Calculated properties

According to transition-state theory on optB88-vdW//r²SCAN+rVV10, the reaction MoCl5 → MoCl4* + Cl* at a full inhibitor layer of butylphosphonic acid (bound by BuPO3H2 → PC4H10O3* + ½ H2; 5.4 per nm²) on clean W(110) (1.48 nm² slab cell, gas phase at 10 Pa) (remark: not checked against measurements; a product has no bond to the surface, and might desorb; an unconfirmed saddle; each molecule is taken to wait as the bound ion; other bonds change too; with estimated vibrations) has a log10 of the reverse rate constant in s⁻¹ (400 °C) of 8.1.
At the ωB97X-D3(BJ) level, gaseous TiH4⁺ (doublet, rearranged, cation of: titanium tetrahydride) shows a Hirshfeld charge on the Ti atom of 0.81 e, a Hirshfeld charge on each H atom of 0.05 e, a Hirshfeld spin population on the Ti atom of 1.03 and a Hirshfeld spin population on each H atom of 0.00.
According to ωB97M-V/SMD//B3LYP-D4 with 12 explicit outer waters and a learned potential's vibrations, the aqueous conversion of [Cu(H2P2O7)(H2O)5] (octahedral, doublet, ligand bound by 1 phosphoryl O, protonated at phosphoryl O ×2) to [Cu(H2P2O7)(H2O)3] (square pyramidal, doublet, ligand bound by 2 phosphoryl O, protonated at phosphoryl O ×2) (balanced by liquid water; ligand, in any protonation state: pyrophosphate) (remark: not checked against measurements; unsure by about 10 kJ/mol) has a standard Gibbs energy change at 25 °C of 21.0 kJ/mol.
According to r²SCAN with HSE06 band edges, a B dopant on a Si site in beta-Si3N4 (remark: such peaks were too low in GaN; this method missed its lab check on levels) has an emission peak if radiative (electron capture at charge 0) of 3.93 eV.
According to r²SCAN+rVV10, tetragonal (P42/nmc) ZrO2 with Y on 12.5% of the cation sites and compensating vacancies on 3.12% of the O sites, with the dopants clustered on neighbouring sites (σ = 0, Zr28Y4O62 supercell) (remark: this method missed its lab check) has a mean static permittivity (at fixed strain) of 41.7, a lowest principal static permittivity (at fixed strain) of 21.1, a middle principal static permittivity (at fixed strain) of 50.9 and a highest principal static permittivity (at fixed strain) of 53.2.
According to r²SCAN, an O atom (bonded to 1 In and 2 Ga; 3.53 Å from the defect) at interstitial H (charge +1; as a hydroxyl; nearest metals Ga at 2.3 Å, In at 2.5 Å, Ga at 2.5 Å, Zn at 2.6 Å and Ga at 2.7 Å) in amorphous phase of InGaZnO4 (270 K/ps quench) (remark: not checked against measurements; a learned potential made the glass; without the cell's charged background, about 0.2 eV higher per unit of positive charge; with the core hole its sign may differ) has an initial-state O 1s binding-energy shift (relative to its element's mean in the defect-free film) of 0.08 eV and an initial-state O 1s binding-energy shift (relative to the same atom without the defect) of 0.16 eV.
At the transition-state theory on rev-vdW-DF2//r²SCAN+rVV10 level, the reaction O-Hf(OEt)3* → O-Hf(OH)(OEt)2* + CH2=CH2 (alkene elimination; following O-H* + Hf(OEt)4 → O-Hf(OEt)3* + EtOH; the grafted Hf is bonded to one O and one OH of the surface) on α-cristobalite SiO2(101) with 4.9 single Si-OH groups per nm² (1.63 nm² surface cell) (remark: not checked against measurements) shows a log10 of the rate constant of crossing the barrier in s⁻¹ (from an intermediate, 100 °C) of -12.4, a log10 of the rate constant of crossing the barrier in s⁻¹ (from an intermediate, 200 °C) of -7.0, a log10 of the rate constant of crossing the barrier in s⁻¹ (from an intermediate, 300 °C) of -3.5 and a log10 of the rate constant of crossing the barrier in s⁻¹ (from an intermediate, 400 °C) of -1.0.
At the r²SCAN+rVV10 level, the reaction Ru(EtCp)2 → C14H17Ru* + H* (by C-H scission; Ru(EtCp)2 = bis(ethylcyclopentadienyl)ruthenium) at a full inhibitor layer of HCOOH (bound by HCOOH → CHO2* + ½ H2; 6.7 per nm²) on clean Cu(111) (1.48 nm² supercell) (remark: an unconfirmed saddle; the inhibitors move aside, over an unknown barrier) shows a reacting C-H distance at the transition state of 1.90 Å, a reacting H-Cu distance at the transition state of 1.56 Å and a reacting C-Cu distance at the transition state of 2.13 Å.
According to DD-RSH-CAM, a Ru dopant on a Ge site in ordered Ge0.25Si0.75 in P-4m2 (chemically ordered alloy) has a distance from the Ru atom to its nearest neighbour, Si (charge 0) of 2.29 Å and a displacement of the Ru atom from the lattice site (charge 0) of 0.04 Å.
At the harmonic transition-state theory on optB88-vdW//rev-vdW-DF2 level, the Cl-transfer step from adsorbed SiCl2CH3 to the Mo(110) surface, SiCl2CH3* → SiClCH3* + Cl* (remark: the same calculation in rev-vdW-DF2 missed its lab check on barriers; further bonds break past the saddle) shows a log10 of the forward rate constant in s⁻¹ (200 °C) of 13.0, a log10 of the forward rate constant in s⁻¹ (300 °C) of 12.9, a log10 of the forward rate constant in s⁻¹ (400 °C) of 12.9 and a log10 of the backward rate constant in s⁻¹ (300 °C, per site at unit coverages) of 9.2.
According to HSE06 on r²SCAN+rVV10 geometries, an M-phase (P21/c) Hf0.5Zr0.5O2 (010) film with 6 layers of metal ions and vacuum on both sides (alternating planes of hafnium and zirconium, subjected to a biaxial strain of +1.5%, pristine surfaces) (remark: not checked against measurements; the k-mesh can miss a band edge) has an ionisation energy (mean of both faces) of 8.86 eV, an electron affinity (mean of both faces) of 3.71 eV and a theoretical band gap (counting any surface states) of 5.15 eV.
At the DLPNO-CCSD(T)/CBS//B3LYP-D4 plus ωB97M-V/SMD solvation level, NH2O⁻-induced splitting of Si(OH)3-OSiH3 (SiO2 model cluster) at its Si–O bond under aqueous conditions (with 3 extra explicit water molecules and 1 M etchant, via an associative route) (remark: this method missed its lab check) shows a Gibbs energy barrier at 25 °C (largest rise from the reactants or any minimum reached first) of 59.8 kJ/mol and a log10 of the Eyring rate per bond in s⁻¹ (25 °C, 1 mol/L of etchant) of 2.3.
At the r²SCAN+rVV10 level, HF adsorbed on hydroxylated monoclinic ZrO2(001), with 7.5 bridging OH per nm² (coverage 0.93 per nm², intact) (remark: at best metastable, as a reacted form is lower in r2SCAN+rVV10) shows a deformation energy of the surface of 0.26 eV, a deformation energy of the adsorbate of 0.15 eV, an interaction energy of the deformed adsorbate and surface of -1.01 eV, a nonlocal dispersion term of the adsorption energy of -0.09 eV, a zero-point energy change on adsorption of 0.07 eV and a highest harmonic wavenumber of the adsorbate of 2622 cm-1.
According to r²SCAN+rVV10, MoCl5 adsorbed on a full inhibitor layer of acetic acid (bound by AcOH → C2H3O2* + ½ H2; 7.6 per nm²), less one molecule per cell, on clean Ru(0001) (1.57 nm² supercell) (remark: not checked against measurements; the adsorbed precursor is ionized, so this holds only at about one per cell) has a molecular adsorption energy (negative if bound) of -1.88 eV.
According to r²SCAN, HfO2 (polar orthorhombic Pca2₁) doped with Ni on 9.38% of the cation sublattice and charge-balanced by vacancies on 4.69% of O sites (stress-free, one Hf29Ni3O61 SQS, homogeneous ferroelectric reversal, oxygen shifting across the cation planes via the Pbcm phase) (remark: the same calculation in r2SCAN+rVV10 missed its lab check; real films switch at far lower fields) has an intrinsic coercive field from the path's steepest slope (forward) of 24.7 MV/cm and an intrinsic coercive field from the path's steepest slope (backward) of 13.1 MV/cm.
According to rev-vdW-DF2, an ordered monolayer of the carboxylic acid C19H38O2 (R-COOH → RCOO* + H*, R = octadecyl, H* on a surface anion) on HfO2(-111) (monoclinic, clean surface) (Γ = 4.58 molecules nm⁻², 2/cell) has a number of gauche bonds in the tails of 0 per cell, a mean number of bonds to the surface of 1.5 per molecule and a mean bond length from the molecule's O to the surface's Hf of 2.19 Å.
According to PBEsol + Landauer transport, the bcc Mo(110) / D022 Al3Nb(112) junction (bottom-to-top order, commensurate at 12:3 surface unit cells, ≤0.7% strain, close-packed directions aligned) (remark: the same calculation in r2SCAN missed its lab check on sharp joins of pure metals; an idealized interface; sensitive to the cell, as the crystal has few channels) has a specific resistance of 8.25 fΩ m², a mean electron reflection probability (incident from the lower Mo) of 93.8 %, a mean electron reflection probability (incident from the upper Al3Nb) of 31.0 % and a Landauer conductance per area of 0.07562 ×10¹⁵ S/m².
According to HSE06 on r²SCAN geometries, a Zn atom (bonded to 4 O at 1.86 to 2.11 Å) in amorphous 2:1:2 indium-gallium-zinc oxide (undefected host, quenched structure no. 4) (remark: such values missed their lab check; a learned potential made the glass) has a quadrupole coupling C_Q of ⁶⁷Zn of -25.5 MHz.
At the r²SCAN-D4//PBE0-D3(BJ) level, the gas-phase reaction AlHBr2 → AlBr2 + H (remark: not checked against measurements) shows a bond dissociation enthalpy at 298 K of 327.0 kJ/mol.
At the r²SCAN+rVV10 level, one Cs atom on suspended graphene with a H-saturated double vacancy, each of its 4 edge atoms bearing one H (as adsorbed) (remark: this method missed its lab check) shows a distance from the sheet's mid-plane of 2.86 Å.
According to r²SCAN, C interstitial migration in Pd in Fm-3m (highest-energy TS for 3D migration, C neighbors: 4 Pd) (remark: run without spin, though r2SCAN would give the crystal moments) has a shortest C-Pd distance of 1.86 Å, a distance of C from the nearest ideal Pd site of 1.61 Å and a length of C's hop of 1.69 Å.
At the harmonic transition-state theory on RPBE//rev-vdW-DF2 level, SiHN(C(CH3)(NCH3))(CH3)_ads → SiN(C(CH3)(NCH3))(CH3)_ads + H_ads on IrSi(011) (Si termination, b < a < c) shows a log10 of the forward rate constant in s⁻¹ (200 °C) of 8.5, a log10 of the forward rate constant in s⁻¹ (300 °C) of 9.3, a log10 of the forward rate constant in s⁻¹ (400 °C) of 9.9 and a log10 of the backward rate constant in s⁻¹ (300 °C, per site at unit coverages) of 6.4.
According to LAK on r²SCAN geometries, Si3Ge (P-4m2) with B on 12.5% of the Ge sites (1.5×10²¹ cm⁻³) (ordered alloy, periodic array of neutral dopants, at the undoped r2SCAN lattice, no spin-orbit coupling) (remark: the same calculation in HSE06 missed its lab check) has an optical effective mass along c (undoped host with as many holes in rigid bands) of 0.390 m_e and an optical effective mass perpendicular to c (undoped host with as many holes in rigid bands) of 0.388 m_e.
At the LAK ΔSCF on r²SCAN geometries level, a Ga atom (with a share of the trapped electrons; neighbours O at 1.87, 1.91 and 1.95 Å; nearest metal Ga at 2.52 Å; 1.26 Å from the defect) at an O vacancy (charge 0; the missing O was bonded to 3 Ga; nearest metals Ga at 1.3 Å, Ga at 1.7 Å, Ga at 2.4 Å, Ga at 3.3 Å and Ga at 3.7 Å) in Ga2O3 in the amorphous state (remark: not checked against measurements; a learned potential made the glass) shows a core-level Ga 2p binding-energy shift (relative to its element's mean in the defect-free film) of -0.29 eV.